Q: What does optB86b-vdW give for Mn3Co3GaPb [P4mm]?
A: The net magnetic moment μ is 1.61 μB/atom.

Q: What does rev-vdW-DF2 give for FeOCl [P2/c] (uniaxial strain ε = +0.5% along [100])?
A: The net magnetic moment μ is 0.00 μB/atom.

Q: What does LDA give for CuMnSb [I-4m2] (uniaxial strain ε = -4.5% along [100])?
A: The net magnetic moment μ is 0.00 μB/atom.

Task: estimate the PBE result for V9FeC6 [I4/m].
Answer: net magnetic moment μ 0.08 μB/atom